{"formula": "alpha-LaC2", "case": "S-for-C substitution, 1 in every 16 substituted", "xc": "DFT-PBEsol", "density of states within about 0.4 eV of the Fermi level [states/eV per atom]": 0.311}
{"formula": "ε-HfH2", "case": "neutral Hf vacancy, simulation box of 48 atoms", "xc": "optB86b-vdW", "density of states within about 0.4 eV of the Fermi level [states/eV per atom]": 0.209}
{"formula": "CuTe", "case": "2D slab", "xc": "DFT (r2SCAN)", "density of states within about 0.4 eV of the Fermi level [states/eV per atom]": 0.339}
{"formula": "HfTiN", "sg": "Cmmm", "case": "Na-for-Hf substitution, 1 in every 8 substituted", "xc": "DFT (r2SCAN)", "density of states within about 0.4 eV of the Fermi level [states/eV per atom]": 0.462}
{"formula": "ScTiH4", "sg": "R-3m", "case": "neutral Ti vacancy, simulation box of 24 atoms", "xc": "DFT (LDA)", "density of states within about 0.4 eV of the Fermi level [states/eV per atom]": 0.268}
{"formula": "Hf2VRe3", "sg": "P6_3/mmc", "xc": "DFT (LDA)", "density of states within about 0.4 eV of the Fermi level [states/eV per atom]": 0.778}
{"formula": "Hf", "sg": "Cmcm", "case": "at a (10-10) biaxial strain of +0.75%", "xc": "DFT (LDA)", "density of states within about 0.4 eV of the Fermi level [states/eV per atom]": 0.926}
{"formula": "NbWSe2Te2", "sg": "P3m1", "case": "As-for-Se substitution (next to 3 Nb), 12.5% As doping", "xc": "DFT (LDA)", "remark": "doubtful: the average over energy may be far from the value at the Fermi level itself, and can even change the other way", "density of states within about 0.4 eV of the Fermi level [states/eV per atom]": 0.470}
{"formula": "Hf4ZrTi2IrSi8", "sg": "Pm", "case": "Na-for-Hf substitution (site 3 of 4), 12.5% Na doping", "xc": "DFT (r2SCAN)", "density of states within about 0.4 eV of the Fermi level [states/eV per atom]": 0.381}
{"formula": "Hf2ZrTiSe8", "sg": "P-3m1", "case": "Bi-for-Se substitution (site 3 of 4), 3.12% Bi doping", "xc": "rev-vdW-DF2", "density of states within about 0.4 eV of the Fermi level [states/eV per atom]": 0.282}
{"formula": "WVC2", "sg": "Pmm2", "xc": "AM05", "density of states within about 0.4 eV of the Fermi level [states/eV per atom]": 0.638}
{"formula": "ScNbS2Se2", "sg": "P3m1", "case": "Bi substituting for Se (next to 3 Nb), 1 in 8", "xc": "DFT (LDA)", "density of states within about 0.4 eV of the Fermi level [states/eV per atom]": 0.482}
{"formula": "In5PSb4", "sg": "R3m", "case": "Ge-for-Sb substitution (site 4 of 4), 1 in every 12 substituted", "xc": "PBEsol+D3(BJ)", "remark": "doubtful", "density of states within about 0.4 eV of the Fermi level [states/eV per atom]": 0.139}
{"formula": "WNbS2Se2", "sg": "P3m1", "case": "Bi substituting for Se (next to 3 Nb), 25% Bi", "xc": "DFT (r2SCAN)", "density of states within about 0.4 eV of the Fermi level [states/eV per atom]": 0.289}
{"formula": "TaNb2Si9C12", "sg": "P31m", "xc": "DFT-PBE", "density of states within about 0.4 eV of the Fermi level [states/eV per atom]": 0.304, "energy of mixing from TaSi3C4 and NbSi3C4 in the P3m1 structure [meV/atom]": 0.283}
{"formula": "HfNbGe4", "sg": "F222", "xc": "WC", "density of states within about 0.4 eV of the Fermi level [states/eV per atom]": 0.302}
{"formula": "Sr2TiNbO6", "sg": "P4/mmm", "xc": "r2SCAN+D3(BJ)-ATM", "density of states within about 0.4 eV of the Fermi level [states/eV per atom]": 0.200}
{"formula": "TaNb6C7", "sg": "R-3m", "xc": "optB88-vdW", "density of states within about 0.4 eV of the Fermi level [states/eV per atom]": 0.372}
{"formula": "TaNbN2", "sg": "Pmm2", "case": "Sb-for-Ta substitution, 25% antimony, -1% biaxial epitaxial strain on (010), i.e. {11-20} referred to the hexagonal parent cell", "xc": "PW91", "density of states within about 0.4 eV of the Fermi level [states/eV per atom]": 0.131}
{"formula": "TaNb3As2P2", "sg": "Cm", "case": "S-for-P substitution (next to 6 Nb), 25% S doping", "xc": "r2SCAN+rVV10", "density of states within about 0.4 eV of the Fermi level [states/eV per atom]": 0.265}
{"formula": "RuAl2N3", "sg": "Pmmn", "xc": "DFT-PBE", "density of states within about 0.4 eV of the Fermi level [states/eV per atom]": 0.323}
{"formula": "LaYCuO4", "sg": "I4mm", "case": "neutral La vacancy, simulation box of 35 atoms", "xc": "DFT-PBEsol", "density of states within about 0.4 eV of the Fermi level [states/eV per atom]": 0.486}
{"formula": "ZrTi2", "sg": "P-6m2", "xc": "rev-vdW-DF2", "density of states within about 0.4 eV of the Fermi level [states/eV per atom]": 1.233}
{"formula": "TaMo3S4Se4", "sg": "P3m1", "case": "neutral Mo-on-Se antisite (site 2 of 4), 36-atom cell", "xc": "GFN1-xTB (tight binding)", "remark": "doubtful: it relaxed to a cell whose proportions differ from the given one's by over 8%", "density of states within about 0.4 eV of the Fermi level [states/eV per atom]": 0.325}
{"formula": "HfNbS4", "sg": "P2/m", "xc": "PBE+D3(BJ)", "density of states within about 0.4 eV of the Fermi level [states/eV per atom]": 0.384}
{"formula": "MgSc4CdAl2", "sg": "R-3m", "case": "neutral Al-on-Cd antisite, simulation box of 32 atoms", "xc": "DFT-PBE", "density of states within about 0.4 eV of the Fermi level [states/eV per atom]": 0.646}
{"formula": "1T-TiSe2", "sg": "P-3m1", "case": "Sb substituting for Se, 1 in 18", "xc": "GFN1-xTB (tight binding)", "remark": "doubtful: it relaxed to a cell whose proportions differ from the given one's by over 8%", "density of states within about 0.4 eV of the Fermi level [states/eV per atom]": 1.009}
{"formula": "nickeline (NiAs)", "sg": "P6_3/mmc", "case": "(11-20) slab, 3.6 Å thick film", "xc": "revPBE", "density of states within about 0.4 eV of the Fermi level [states/eV per atom]": 0.561}
{"formula": "HfTiN2", "sg": "P4/mmm", "case": "As-for-N substitution (next to 4 Hf and 2 Ti), 12.5% As doping", "xc": "DFT-PBEsol", "density of states within about 0.4 eV of the Fermi level [states/eV per atom]": 0.399}
{"formula": "MoAlB MAB phase", "sg": "Cmcm", "case": "neutral Mo vacancy, 30-atom cell", "xc": "DFT (r2SCAN)", "density of states within about 0.4 eV of the Fermi level [states/eV per atom]": 0.273}
{"formula": "CrWN2", "sg": "Pmm2", "xc": "LAK", "remark": "doubtful", "density of states within about 0.4 eV of the Fermi level [states/eV per atom]": 0.664}
{"formula": "ZrSnSe4", "sg": "P2/m", "case": "Ga-for-Sn substitution, -3% biaxial strain in the (100) plane ({0001} of the parent hexagonal lattice), 1 in 4 substituted", "xc": "optB88-vdW", "remark": "doubtful", "density of states within about 0.4 eV of the Fermi level [states/eV per atom]": 0.286}